DFT results

W2Se3Te, two-dimensional (2D) nanosheet by DFT-HSE06 => calculated E_g 1.91 eV
Y2O3 (P-3m1), on the lattice of La2O3 by GW (G₀W₀@PBE) => calculated E_g 4.45 eV; vs observed: unstrained Y2O3 (cubic, Ia-3): band gap = 5.6 eV
beta-AgI by DFT (LDA) => calculated E_g 1.08 eV; vs observed: band gap = 2.8 eV (wurtzite, 300 K)
TaNb2CN2 (P-6m2), +4.5% biaxial strain in the (0001) plane by WC => calculated E_g 0.00 eV
Sc2Te3, two-dimensional (2D) nanosheet by DFT-HSE06 => calculated E_g 1.14 eV
Y3Si6N11 (P4bm), -1.5% biaxial strain in the (001) plane by HSE06@PBE => calculated E_g 4.47 eV
SnSeTe (P3m1) by optB88-vdW => calculated E_g 0.00 eV
Pb2Hg2SeTe3 (Cm) by DFT-HSE06 => calculated E_g 1.10 eV
Ti5Nb2NiSi8 (Pm), +1% biaxial strain in the (001) plane by DFT-r2SCAN => calculated E_g 0.00 eV
rock-salt YN (Fm-3m) by AM05 (remark: doubtful: the gap is so narrow that the bands may be crossed or inverted) => calculated E_g 0.08 eV; vs observed: band gap = 1.5 eV
Si4Ge2CSn (P3m1), P3m1 order with 8% unlike pairs by DFT-r2SCAN => calculated E_g 0.00 eV
Ga2InP2As (Imm2), -2.4% uniaxial strain along [100] by DFT-PBE => calculated E_g 0.69 eV
HfPtSi (Pnma) by AM05 => calculated E_g 0.00 eV
ZnMgSeTe (P3m1) by PBE0@PBE => calculated E_g 2.01 eV
CaO2 (I4/mmm) by GW (G₀W₀@PBE) => calculated E_g 5.75 eV
LiH2OCl (Cmcm), +1.5% biaxial strain in the (100) plane, other dimensions held by DFT-HSE06 => calculated E_g 6.70 eV